Compound & Method & Remark & Result \\
\hline
W0.25Mo0.75Se2/MoTe2 heterobilayer & HSE06 with r2SCAN's spin-orbit shift & - & calculated band gap E_g of MoTe2 1.367 eV; calculated band gap E_g of W0.25Mo0.75Se2 1.776 eV \\
W0.5Mo0.5Se2/MoTe2 heterobilayer & HSE06 with r2SCAN's spin-orbit shift & - & calculated band gap E_g of MoTe2 1.367 eV; calculated band gap E_g of W0.5Mo0.5Se2 1.759 eV \\
PtTeSe/Cu2WS4 heterobilayer & HSE06 with r2SCAN's spin-orbit shift & - & calculated band gap E_g of Cu2WS4 2.485 eV; calculated band gap E_g of PtTeSe 1.131 eV \\
WSe2 on Cu2WS4 & HSE06 with r2SCAN's spin-orbit shift & - & calculated band gap E_g of Cu2WS4 2.485 eV; calculated band gap E_g of WSe2 1.720 eV \\
InSe on HfNBr & HSE06 with r2SCAN's spin-orbit shift & - & calculated band gap E_g of HfNBr 2.972 eV; calculated band gap E_g of InSe 2.388 eV \\
WSTe/GaSe heterobilayer & HSE06 with r2SCAN's spin-orbit shift & - & calculated band gap E_g of GaSe 2.983 eV; calculated band gap E_g of WSTe 1.649 eV \\
In2Se3-tet/WTe2 heterobilayer & HSE06 with r2SCAN's spin-orbit shift & - & calculated band gap E_g of WTe2 1.139 eV; calculated band gap E_g of In2Se3-tet 1.504 eV \\
SnSe2/CdPSe3 heterobilayer & HSE06 with r2SCAN's spin-orbit shift & - & calculated band gap E_g of CdPSe3 2.368 eV; calculated band gap E_g of SnSe2 1.452 eV \\
In2Se3-tet/PtTeS heterobilayer & HSE06 with r2SCAN's spin-orbit shift & unreliable, as it has next to no gap & calculated band gap E_g of PtTeS 1.230 eV; calculated band gap E_g of In2Se3-tet 1.504 eV \\
MoTeSe/W0.75Mo0.25Se2 heterobilayer & HSE06 with r2SCAN's spin-orbit shift & - & calculated band gap E_g of W0.75Mo0.25Se2 1.741 eV; calculated band gap E_g of MoTeSe 1.592 eV \\
PtTe2 on PtSeTe & HSE06 with r2SCAN's spin-orbit shift & - & calculated band gap E_g of PtSeTe 1.131 eV; calculated band gap E_g of PtTe2 0.646 eV \\
In2Se3-oct/HfNCl heterobilayer & HSE06 with r2SCAN's spin-orbit shift & - & calculated band gap E_g of HfNCl 3.373 eV; calculated band gap E_g of In2Se3-oct 1.504 eV \\
PtTeSe on GaGeTe & HSE06 with r2SCAN's spin-orbit shift & - & calculated band gap E_g of GaGeTe 1.585 eV; calculated band gap E_g of PtTeSe 1.131 eV \\
SnS on ZrS2 & HSE06 with r2SCAN's spin-orbit shift & unreliable, as it has next to no gap & calculated band gap E_g of ZrS2 1.981 eV; calculated band gap E_g of SnS 2.126 eV \\
PtS2/W0.25Mo0.75S2 heterobilayer & HSE06 with r2SCAN's spin-orbit shift & - & calculated band gap E_g of W0.25Mo0.75S2 2.064 eV; calculated band gap E_g of PtS2 2.621 eV \\
W0.25Mo0.75S2/WTeS heterobilayer & HSE06 with r2SCAN's spin-orbit shift & - & calculated band gap E_g of WTeS 1.649 eV; calculated band gap E_g of W0.25Mo0.75S2 2.064 eV \\
In2Se3-oct/GaSe heterobilayer & HSE06 with r2SCAN's spin-orbit shift & - & calculated band gap E_g of GaSe 2.983 eV; calculated band gap E_g of In2Se3-oct 1.504 eV \\
Mo0.5W0.5S2 on HfS2 & HSE06 with r2SCAN's spin-orbit shift & - & calculated band gap E_g of HfS2 2.007 eV; calculated band gap E_g of Mo0.5W0.5S2 2.051 eV \\
WSTe/PdSe2 heterobilayer & HSE06 with r2SCAN's spin-orbit shift & - & calculated band gap E_g of PdSe2 2.252 eV; calculated band gap E_g of WSTe 1.649 eV \\
arsenene/SnSb2Te4 heterobilayer & HSE06 with r2SCAN's spin-orbit shift & - & calculated band gap E_g of SnSb2Te4 0.585 eV; calculated band gap E_g of arsenene 2.117 eV \\
PdS2 on SnSe2 & HSE06 with r2SCAN's spin-orbit shift & - & calculated band gap E_g of SnSe2 1.452 eV; calculated band gap E_g of PdS2 2.214 eV \\
MoSe2/HfNBr heterobilayer & HSE06 with r2SCAN's spin-orbit shift & - & calculated band gap E_g of HfNBr 2.972 eV; calculated band gap E_g of MoSe2 1.795 eV \\
GaS/GeSe heterobilayer & HSE06 with r2SCAN's spin-orbit shift & - & calculated band gap E_g of GeSe 1.819 eV; calculated band gap E_g of GaS 3.297 eV \\
MoSi2N4/MgAl2Se4 heterobilayer & HSE06 with r2SCAN's spin-orbit shift & - & calculated band gap E_g of MgAl2Se4 2.101 eV; calculated band gap E_g of MoSi2N4 2.396 eV \\
SnSe2 on ZrSe2 & HSE06 with r2SCAN's spin-orbit shift & - & calculated band gap E_g of ZrSe2 1.075 eV; calculated band gap E_g of SnSe2 1.452 eV \\
ZrS3 on PtTeSe & HSE06 with r2SCAN's spin-orbit shift & - & calculated band gap E_g of PtTeSe 1.131 eV; calculated band gap E_g of ZrS3 2.013 eV \\
MoSeTe/WSSe heterobilayer & HSE06 with r2SCAN's spin-orbit shift & - & calculated band gap E_g of WSSe 1.904 eV; calculated band gap E_g of MoSeTe 1.592 eV \\
SnS/HfSeS heterobilayer & HSE06 with r2SCAN's spin-orbit shift & - & calculated band gap E_g of HfSeS 1.411 eV; calculated band gap E_g of SnS 2.126 eV \\
HfS2/W0.25Mo0.75Se2 heterobilayer & HSE06 with r2SCAN's spin-orbit shift & - & calculated band gap E_g of W0.25Mo0.75Se2 1.776 eV; calculated band gap E_g of HfS2 2.007 eV \\
ZrSSe/SiH heterobilayer & HSE06 with r2SCAN's spin-orbit shift & unreliable, as it has next to no gap & calculated band gap E_g of SiH 2.907 eV; calculated band gap E_g of ZrSSe 1.376 eV \\
CdI2/HfSe2 heterobilayer & HSE06 with r2SCAN's spin-orbit shift & - & calculated band gap E_g of HfSe2 1.132 eV; calculated band gap E_g of CdI2 3.116 eV \\
WTeS/In2Se3-oct heterobilayer & HSE06 with r2SCAN's spin-orbit shift & - & calculated band gap E_g of In2Se3-oct 1.504 eV; calculated band gap E_g of WTeS 1.649 eV \\